Simulation summary

## K3NaP2O6F2 (P-3m1), neutral Na-on-K antisite (20-fold site), 28-atom cell, from the pure elements
r²SCAN+D3(BJ) results
energy of formation: 0.40 eV

## SrAu2ZnGa (F222)
GGA-PBEsol results
DOS near E_F (about ±0.4 eV): 0.449 states/eV per atom

## epsilon-FeSi-type nickel monosilicide, substitutional Bi impurity at the Ni site (Bi_Ni), 1 in 16
optB88-vdW results
remark: doubtful: it includes the strain energy of another functional's geometry
substitutional energy: 4.41 eV

## AgCu4Zn8 (C2/m), neutral Ag antisite on the Cu site (Ag_Cu), 26-atom cell, from the pure elements
r²SCAN+D4 results
energy of formation: 0.68 eV

## CaV2O6 (C2/c), Ti substituting for V, 1 in 8
r²SCAN results
total magnetization of the cell: 1 μB
maximum site-projected spin moment: 0.751 μB

## Ca2CuGa3Al4 (P-4m2), neutral missing Ca atom (V_Ca), 30-atom cell
HSE results
DOS near E_F (about ±0.4 eV): 0.247 states/eV per atom

## Mg3Y3IrPt2(10-10) (P-62m), 18.9 Å film
GGA-PBEsol results
theoretical band gap E_g: 0.00 eV

## Sc6Si2C (Fm-3m)
OFR2 results
remark: doubtful: it includes the strain energy of another functional's geometry
E_form: -0.56 eV atom⁻¹

## Zr3NbC2N2(11-20) (R-3m), 4.8 Å film
vdW-DF results
DOS near E_F (about ±0.2 eV): 0.507 states/eV per atom

## In4N3As (P3m1)
HSE results
theoretical energy separation between the highest filled and lowest empty states: 0.000 eV

## Pt2Pd2Ni5(001) (C2/m), 11.0 Å film
r²SCAN results
γ_surf: 1.85 J m⁻²

## Mg5Pt6In (Immm)
DFT-LDA results
DOS near E_F (about ±0.4 eV): 0.228 states/eV per atom